{"compound": "gaseous Hf(SiMe3)Cl3", "system": "name: trichloro(trimethylsilyl)hafnium", "method": "ωB97M-V without VV10//ωB97X-D3(BJ)", "remark": "not checked against measurements", "electronic contribution to the mean static polarizability [Å³]": 22.4}
{"compound": "clean NiSi(010) slab (Miller indices referred to the Pnma cell with b shortest)", "system": "C atom (in CO; bonded to O, and to Ni of the surface) of reacted Ni(CO)4 (split into C3NiO3 (on Ni and Si) and CO (on Ni)), coverage 0.89 × 10¹⁴ cm⁻²", "method": "r2SCAN on r2SCAN+rVV10 geometries", "remark": "the thin slab distorts; the surface is metastable, as it has a lower form; other products may be lower", "ground-state Bader charge of C [e]": 0.97, "Bader charge on C in the core-hole state, including the charge of the hole [e]": 0.32, "change in adsorbate Bader electron population from the ground state to the core-hole state (overestimates electron transfer)": 1.08}
{"compound": "polar orthorhombic (Pca21) Hf0.5Zr0.5O2 with In on 12.5% of the cation sites and compensating vacancies on 3.12% of the O sites", "system": "stress-free, one quasi-random Hf14Zr14In4O62 cell, uniform polarization reversal with oxygen crossing the cation planes, through Pbcm", "method": "LDA", "remark": "the same calculation in r2SCAN+rVV10 missed its lab check; real films switch at far lower fields", "intrinsic coercive field from the maximum slope of the switching path, forward [MV/cm]": 18.8, "backward intrinsic coercive field (maximum-slope estimate from the switching path) [MV/cm]": 20.0}
{"compound": "aqueous complexation reaction [Fe(H2O)6]³⁺ + CO3²⁻ = [Fe(HCO3)(OH)(H2O)4]⁺ + H2O", "system": "ligand, in any protonation state: carbonate", "method": "PBE0-D3(BJ)/SMD//B3LYP-D4 with no outer waters", "remark": "the same calculation in ωB97M-V/SMD missed its lab check; the method's mean absolute error on like measurements is 8.8 log units", "log10 of the complex formation constant at 25 °C": 34.6}